Computed values

* Zr₃Ta₂WC₆ [P1], Cᵢ[0] center, supercell of 36 atoms: DFT (r2SCAN) electronic density of states near the Fermi level (within about 0.4 eV) 0.270 states/eV per atom
* IrRhNiAl3 [P3m1]: mBEEF electronic density of states near the Fermi level (within about 0.4 eV) 0.489 states/eV per atom
* Mn₆BGe₂ [P6̄2m]: DFT (r2SCAN) electronic density of states near the Fermi level (within about 0.4 eV) 0.479 states/eV per atom, spin polarization near E_F -35.37 %, highest spin moment of any atom 3.369 μB
* TaNbW₄ [P3̄m1], Ti_Ta center, 1/6 substitution: BEEF-vdW electronic density of states near the Fermi level (within about 0.4 eV) 0.565 states/eV per atom
* Y₂In₃ [Fdd2]: hybrid DFT (HSE06) electronic density of states near the Fermi level (within about 0.4 eV) 0.575 states/eV per atom
* HfPtGa [P6̄2c], Sn_Ga center, 1/12 substitution: OFR2 electronic density of states near the Fermi level (within about 0.4 eV) 0.310 states/eV per atom
* Zr₂TaNb₂Fe [C2/m]: DFT (LDA) electronic density of states near the Fermi level (within about 0.4 eV) 0.927 states/eV per atom
* Hf5ZrC6 [P-3m1]: hybrid DFT (HSE06) electronic density of states near the Fermi level (within about 0.4 eV) 0.101 states/eV per atom
* NbS [P3m1], Ce_Nb center, 1/18 substitution: DFT (r2SCAN) electronic density of states near the Fermi level (within about 0.4 eV) 0.668 states/eV per atom
* Ir2NiCu2Al3 [Cmm2], neutral Cu vacancy, 32-atom cell: TM electronic density of states near the Fermi level (within about 0.4 eV) 0.519 states/eV per atom
* Y₆Si₂SbTe₃ [P1̄], V_Y[0] center (next to 3 Si and 3 Te), supercell of 36 atoms: hybrid DFT (HSE06) electronic density of states near the Fermi level (within about 0.4 eV) 0.184 states/eV per atom
* ZrTaMo₂S₈ [P6̄m2], As_S center (site 1 of 4), 1/32 substitution: HSE06+D3(BJ) electronic density of states near the Fermi level (within about 0.4 eV) 0.211 states/eV per atom